[PET-OMat-S (machine-learned potential)] rhombohedral Ta2V3Re (R-3m, no. 166): lowest ω_opt(Γ) (< 0 if imaginary) = 138.0 cm^-1
[GGA-PBEsol] monoclinic Ca2HfVSb4 (P2/m, no. 10), with the lattice vectors of Ca2HfZrSb4: lowest ω_opt(Γ) (< 0 if imaginary) = 46.14 cm^-1
[GGA-PBEsol] trigonal Cs2Mg2Si2O7 (P-31m, no. 162): lowest ω_opt(Γ) (< 0 if imaginary) = 52.19 cm^-1, average electronic part of the relative permittivity = 3.489, zero-frequency electronic refractive index (directional average) = 1.868, ne − no = -0.010
[EAM (force field)] tetragonal AlW4 (I4/m, no. 87): lowest ω_opt(Γ) (< 0 if imaginary) = 118.2 cm^-1
[PET-MAD-S 1.6 (machine-learned potential)] BaMgPt2Al (I-4m2): lowest ω_opt(Γ) (< 0 if imaginary) = 85.92 cm^-1
[HSE12s] cubic V3PdN (Pm-3m, no. 221): lowest ω_opt(Γ) (< 0 if imaginary) = 164.4 cm^-1
[GGA-PBEsol] trigonal CSi3 (P-3m1, no. 164): lowest ω_opt(Γ) (< 0 if imaginary) = 90.89 cm^-1
[r²SCAN] rhombohedral ordered MnS0.2Se0.6Te0.2 (R3m, no. 160) (remark: not the ground state): lowest ω_opt(Γ) (< 0 if imaginary) = 26.54 cm^-1
[rev-vdW-DF2] MgCd3S4 (P-43m), -2.4% biaxial strain in the (001) plane: lowest ω_opt(Γ) (< 0 if imaginary) = 49.36 cm^-1
[PET-OMAD-S+D3(BJ) (machine-learned potential)] Cu2ZnSnS3Se (P1), +1% uniaxial strain along [010]: lowest ω_opt(Γ) (< 0 if imaginary) = 62.29 cm^-1
[PET-OMAD-S (machine-learned potential)] rhombohedral Ge3Si6C (R3m, no. 160): lowest ω_opt(Γ) (< 0 if imaginary) = 56.13 cm^-1
[r²SCAN] AuNiIn (F-43m): lowest ω_opt(Γ) (< 0 if imaginary) = 116.7 cm^-1